Simulation summary

According to r2SCAN+rVV10, thallium bismuth diselenide in Fd3̄m, no. 227 has a formation enthalpy of -0.5 eV per atom. According to r2SCAN+rVV10, Ba₂NI in P3̄m1, no. 164 has a formation enthalpy of -1.3 eV per atom. At the r2SCAN level, Hf₂GeSiSe₂ in P4/nmm, no. 129 shows a net spin moment of 0.0 μB/atom. According to r2SCAN, MgPdH₆ (magnesium palladium hydride) in Fm3̄m, no. 225 has an atomic volume of 11 A^3/atom. At the RPBE level, SrCaF₄ (strontium calcium fluoride) in P4/mmm, no. 123 (compare: mixture) shows a GGA-RPBE atomic volume of 16.19 A^3/atom and an E_form (GGA-RPBE) of -3.787 eV per atom. According to r2SCAN+U, Pb₂FeReO₆ (lead iron rhenium oxide) in I4/mmm, no. 139 has a maximum local magnetic moment of 3.52 Bohr magnetons, a μ_0M of 0.27 T, a magnitude of the spin polarization at the Fermi level of 100 % and an energy by which FM order is favored over the best competing order of 32 meV per magnetic atom. At the HSE06 level, K4MgZnSi2 in C2/m shows a theoretical energy gap of 0.7 eV. At the r2SCAN level, LuUAs₂ (lutetium uranium arsenide) in R3̄m, no. 166 shows a net spin moment of 0.0 μB/atom. At the AFQMC on cohesion (against r2SCAN) level, α-LiNH2 in I-4 shows a change in cohesive energy on going from DFT to auxiliary-field QMC of 0.05 eV per atom. According to r2SCAN, LuCu₂ScS₄ (lutetium copper scandium sulfide) in Pmc2₁, no. 26 has a net spin moment of 0.0 μB/atom. According to r2SCAN, LiHfZrN3 in R-3m has a formation enthalpy of -1.6 eV per atom. At the r2SCAN level, Mn₂GeO₆ in P4₂/mnm, no. 136 shows a ρ of 5.56 g/cc and an atomization energy per atom of 4.98 eV per atom. According to r2SCAN, FeInO₄H₂ in Cc, no. 9 has an atomic volume of 9 A^3/atom. According to PBE, the Er-Ni-Pd-Sn compound Er₃NiPd₂Sn₃ in P6̄2m, no. 189 (remark: 4f moments left out) has a net spin moment of 0.0 μB/atom. At the r2SCAN+rVV10 level, Bi₂PbO₄Br₂ in I4/mmm, no. 139 shows a formation enthalpy of -1.2 eV per atom. According to PBE linear response, mean field, VCo2Ga5 in P42/m (transition: Néel) has a Néel temperature in the mean-field approximation (linear response) of 348 K. At the r2SCAN level, titanite-type CaSi2O5 in C2/c shows a theoretical minimum vertical gap between the valence and conduction bands of 6.06 eV. At the r2SCAN level, Li4GeO4 in P-1 shows a formation enthalpy of -2.0 eV per atom. According to r2SCAN, MgGe(BO3)2 in P2/c has a formation enthalpy of -2.4 eV per atom. According to PBE, the Hf-Ir-Pd-Al compound Hf₃Ir₂PdAl₃ in P6̄2m, no. 189 has a formation enthalpy of -0.9 eV per atom. At the r2SCAN+rVV10 level, NaAsTeO₆ in P312, no. 149 shows a net spin moment of 0.0 μB/atom. At the r2SCAN+U level, KFeSn₃O₈ (potassium iron tin oxide) in Cm, no. 8 shows an atomic volume of 13 A^3/atom. According to Slack's formula on r2SCAN+rVV10's elastic constants, Hg₂TeBr₆ in P1, no. 1 has a κ_L (Slack, 300 K) of 0.2 W/mK. According to r2SCAN, Heusler InCu₂Gd has an incompressibility of 92 GPa.